ScAlO3 perovskite (space group Pnma) was studied in r2SCAN meta-GGA, where its shear modulus equals 132 GPa and its Young's modulus equals 331 GPa. Experiment gives it a shear modulus of 140 GPa (perovskite, isotropic aggregate).
Ca₂FeMo₃O₁₂ (space group I4₁/a) was studied in r2SCAN+U, where its shear modulus equals 29 GPa and its Young's modulus equals 80 GPa.
RaPbF6 (space group R-3) was studied in r2SCAN meta-GGA, where its shear modulus equals 22 GPa and its Young's modulus equals 56 GPa.
Within r2SCAN meta-GGA, Na₂O (space group Fm3̄m) is found to have a shear modulus of 35 GPa and a Young's modulus of 85 GPa.
tetragonal scheelite BiVO₄ was studied in r2SCAN+D4, where its shear modulus equals 49 GPa and its Young's modulus equals 132 GPa.
Within r2SCAN meta-GGA, Li₄NiGa₂ (space group R3̄m) is found to have a shear modulus of 32 GPa and a Young's modulus of 78 GPa.
Within r2SCAN meta-GGA, Mg₇B₁₀O₂ (space group R3̄m) is found to have a shear modulus of 127 GPa and a Young's modulus of 299 GPa.
Within r2SCAN meta-GGA, V₃SbO₁₀ (space group P1) is found to have a shear modulus of 75 GPa and a Young's modulus of 186 GPa.
CoGe (space group Pnma) was studied in r2SCAN meta-GGA, where its shear modulus equals 99 GPa and its Young's modulus equals 244 GPa.
Within r2SCAN+rVV10, IrTeSe (space group Pnma) is found to have a shear modulus of 54 GPa and a Young's modulus of 139 GPa.
Within r2SCAN+rVV10, PbBi₃ (space group R3̄m) is found to have a shear modulus of 16 GPa and a Young's modulus of 44 GPa.
Pa₂GeSi₅ (space group P4/mmm) was studied in r2SCAN meta-GGA, where its shear modulus equals 84 GPa and its Young's modulus equals 205 GPa.